First-principles data

1. (NH4)2H2P2O6 [Pccn]: r2SCAN+rVV10 electron DOS mass mde 1.0 m_e, effective density of states in the conduction band at 300 K 2.7e+19 cm⁻³, energy separation between the two lowest conduction bands 0.49 eV, hole effective mass 5.1 m_e, valence-band density-of-states effective mass 8.3 m_e, effective valence band density of states (300 K) 6e+20 cm⁻³
2. BiGeTe3 [C2/m]: r2SCAN+rVV10 interband ε2 at 3 eV 20, interband ε2 at 5 eV 3.7
3. Cu2AgAu2Al2 intermetallic [C2/m]: r2SCAN real part of the relative permittivity at 633 nm -13, imaginary part of the dielectric function at 633 nm 15
4. Ni5AuAl4 [P4/mmm]: r2SCAN average Bader volume of Ni 16.3 Å3, average Bader volume of Au 17.5 Å3, average Bader volume of Al 5.7 Å3
5. lanthanum cobalt germanide (La2Co3Ge) [R-3m]: r2SCAN magnitude of e²qQ/h at the Co site 32.9 MHz, highest Co NQR frequency 6.55 MHz, main component Vzz of the EFG tensor at Ge 11.9 ×10²¹ V/m², η of the EFG at Ge 0.00, magnitude of e²qQ/h at the Ge site 56.2 MHz, highest Ge NQR frequency 9.36 MHz
6. titanium tantalum selenide (TiTaSe4) [P2/m]: r2SCAN+rVV10 partial DOS of Ti 3d states at EF per eV and Ti atom 0.85, partial DOS of Ta 5d states at EF per eV and Ta atom 0.81, partial DOS of Se 4p states at EF per eV and Se atom 0.12
7. Sc4Pt2Ga [R-3m]: r2SCAN volume per atom 19.8 A^3/atom
8. KNaNbCl6 [P-31c]: r2SCAN+rVV10 ΔHf -1.87 eV per atom
9. tetragonal pentatantalum trisilicide: r2SCAN free-carrier plasma energy without interband screening 2.61 eV, minimum unscreened plasma energy over polarizations 2.46 eV, lowest-energy plasmon 21.44 eV, solar absorptance αs (opaque) 44 %, fraction of daylight transmitted by a 10-nm-thick film 20 %, width of the hyperbolic frequency range 0.00 eV
10. BaSrAuGa intermetallic [Amm2]: r2SCAN occupation n_5p per Ba atom 6.0, barycentre of the filled part of the Ba 5p band referenced to the Fermi energy -14.13 eV, occupation n_5d per Au atom 9.7, barycentre of the filled part of the Au 5d band referenced to the Fermi energy -4.73 eV, occupation n_4s per Ga atom 1.6, barycentre of the filled part of the Ga 4s band referenced to the Fermi energy -5.90 eV
11. lithium palladium selenide (Li2PdSe2) [Cmc21]: r2SCAN energy separation between the two highest valence bands 0.09 eV
12. Mn3Pt7 intermetallic [C2/m]: r2SCAN bulk modulus K 211 GPa
13. Pt2AuZn intermetallic [P4/mmm]: r2SCAN main component Vzz of the EFG tensor at Zn -2.12 ×10²¹ V/m², η of the EFG at Zn 0.00, magnitude of e²qQ/h at the Zn site 6.26 MHz, highest Zn NQR frequency 1.88 MHz
14. ordered CaPd2As1.5P0.5 [P-4m2]: r2SCAN occupation n_4d per Pd atom 9.3, barycentre of the filled part of the Pd 4d band referenced to the Fermi energy -3.59 eV, occupation n_4s per As atom 1.7, barycentre of the filled part of the As 4s band referenced to the Fermi energy -11.45 eV, occupation n_4p per As atom 3.8, barycentre of the filled part of the As 4p band referenced to the Fermi energy -3.73 eV
15. TiVMoAl intermetallic [F-43m]: r2SCAN elastic shear modulus 71.3 GPa, Young's modulus 186 GPa, Poisson's ratio ν 0.30, crystal density 6.09 g/cc, K 156 GPa, universal elastic anisotropy index 0.39
16. LuIrGe [Pnma]: r2SCAN average Bader volume of Lu 13.8 Å3, average Bader volume of Ir 23.2 Å3, average Bader volume of Ge 16.3 Å3
17. Fe3SnGe [R-3m]: r2SCAN magnitude of e²qQ/h at the Ge site 35.7 MHz, highest Ge NQR frequency 5.95 MHz
18. BaCeAcN3 [P21/m]: r2SCAN shifted to the HSE06 gap theoretical absorption onset energy minus bandgap 0.32 eV, E_onset (direct absorption, α = 10/μm) 2.36 eV, absorption coefficient at 589 nm from direct transitions 0.48 per μm, ideal solar cell efficiency η (thickness L = 0.5 μm, direct absorption) 17.0 %
19. UK2O2Se2 [C2/m]: r2SCAN theoretical band gap Eg 1.37 eV
20. sodium chromium tin sulfide (Na2Cr2SnS6) [C2/m]: r2SCAN maximum integrated spin magnetization within an atomic sphere 2.76 μ_B
21. TiPd2Pt intermetallic [Amm2]: r2SCAN occupation n_3d per Ti atom 2.7, barycentre of the filled part of the Ti 3d band referenced to the Fermi energy -2.75 eV, occupation n_4d per Pd atom 9.3, barycentre of the filled part of the Pd 4d band referenced to the Fermi energy -3.43 eV, occupation n_5d per Pt atom 9.0, barycentre of the filled part of the Pt 5d band referenced to the Fermi energy -3.78 eV
22. magnesium rhodium silicide (Mg3Rh3Si8) [F-43m]: r2SCAN bulk modulus K 125 GPa
23. YSc5Ir6 [Cmmm]: r2SCAN occupation n_4d per Y atom 2.3, barycentre of the filled part of the Y 4d band referenced to the Fermi energy -3.26 eV, occupation n_3d per Sc atom 1.8, barycentre of the filled part of the Sc 3d band referenced to the Fermi energy -2.99 eV, occupation n_5d per Ir atom 8.1, barycentre of the filled part of the Ir 5d band referenced to the Fermi energy -3.04 eV
24. Y2RuIrZn intermetallic [Imm2]: r2SCAN occupation n_3d per Zn atom 9.9, barycentre of the filled part of the Zn 3d band referenced to the Fermi energy -7.10 eV
25. C17H12FNO3 [P21]: r2SCAN+rVV10 shifted to the HSE06 gap RI (long-wavelength limit) 1.85, high-frequency relative permittivity 3.44, index of refraction n for 589 nm light 1.94, long-wavelength birefringence 0.460, Δn at 589 nm 0.559, Abbe number 13
26. CaYCu2 intermetallic [Fm-3m]: r2SCAN real part of the relative permittivity at 633 nm -1.6, imaginary part of the dielectric function at 633 nm 6.1
27. lanthanum dicyanamide [Cmcm]: r2SCAN ΔHf -0.04 eV per atom
28. magnesium iridium germanide (MgIrGe2) [Cmcm]: r2SCAN ΔHf -0.39 eV per atom
29. Tm2H4S [R-3m]: r2SCAN occupation n_5d per Tm atom 2.0, barycentre of the filled part of the Tm 5d band referenced to the valence band edge Ev -4.37 eV, occupation n_1s per H atom 1.2, barycentre of the filled part of the H 1s band referenced to the valence band edge Ev -4.54 eV, occupation n_3p per S atom 4.7, barycentre of the filled part of the S 3p band referenced to the valence band edge Ev -3.92 eV
30. PdZn intermetallic [C2/m]: r2SCAN average Pd Bader charge -0.44 e, average Zn Bader charge 0.44 e
31. tantalum ruthenium antimonide (Ta5Ru6Sb) [Immm]: r2SCAN main component Vzz of the EFG tensor at Sb -4.92 ×10²¹ V/m², η of the EFG at Sb 0.43, magnitude of e²qQ/h at the Sb site 64.7 MHz, highest Sb NQR frequency 18.8 MHz
32. NbMnSn4 intermetallic [P6222]: r2SCAN magnitude of e²qQ/h at the Mn site 51.6 MHz, highest Mn NQR frequency 15.4 MHz